First-principles data

Calculations on Hf2ZrCB2 [P3m1] with PBEsol yield a calculated energy gap of 0.00 eV.
Calculations on Fe2Co4MnNi [P4/mmm] ((1+1) SL) with MACE-MPA-0 (machine-learned potential) yield a ΔE_f of 0.03 eV per atom.
Calculations on ordered Hf2PtAl0.5Ga0.5 [Pmmm] ((1+1) SL) with MACE-MPA-0 (machine-learned potential) yield a ΔE_f of -0.67 eV per atom.
With PBE+D3(BJ), we obtain for a sheet of NbNI (two layers, parallel, I over Nb) a lattice constant a of 3.350 angstrom, a nearest-neighbor distance averaged over all atoms of 2.352 angstrom, a geometric thickness (center to center of the outermost atoms) of 19.97 angstrom and a distance between the centres of the two layers of 11.74 angstrom.
Calculations on ordered Al2Sb0.5As0.5Bi [P-4m2] ((2+2) SL) with r2SCAN+D3(BJ) yield a calculated energy gap of 0.74 eV.
With LDA, we obtain for PdPtGeSi [Pm] (1 + 1 superlattice) (remark: doubtful: it includes the strain energy of another functional's geometry) a ΔE_f of -0.58 eV per atom.
Calculations on ordered Mo0.5W0.5SiC2 [P3m1] ((2+2) SL) with PBEsol yield a volume per atom of 11.5 Å³ per atom.
Calculations on ScVGe2 [Pmn2_1] with r2SCAN yield a calculated energy gap of 0.00 eV.
With GW (G0W0 from PBE), we obtain for ordered Sn0.5Ge0.5Se2 [I-4] a calculated energy gap of 2.33 eV.
Calculations on MoReS2TeSe [Pm] (1 + 1 superlattice) with PBE+D3(BJ) yield a density ρ of 8.028 g/cm³, a nearest-neighbor distance averaged over all atoms of 2.461 angstrom, a lattice constant a of 5.647 angstrom, a lattice parameter b of 3.225 angstrom, a unit-cell edge length c of 12.71 angstrom and a ∠(a, c) of the conventional cell of 98.68 deg.
Calculations on CuZnO2 [P3m1] with LDA yield a volume per atom of 11.1 Å³ per atom.
Calculations on RuNiGeSi [Pm] with PBE yield a volume per atom of 13.7 Å³ per atom.
With PET-OMat-S (machine-learned potential), we obtain for HfCoNi [Imma] ((1+1) SL) a ΔE_f of -0.42 eV per atom.
Calculations on Fe2Co2PdPtNi2 [Pmmm] ((2+2) SL) with PBEsol yield a ΔE_f of -0.07 eV per atom.
Calculations on ordered ZrTa0.5Nb0.5N2 [Cm] ((1+1) SL) with WC yield a density of states within about 0.4 eV of the Fermi energy of 0.350 states/eV per atom.
With HSE06, we obtain for a nanosheet of GeBrI a calculated energy gap of 3.11 eV.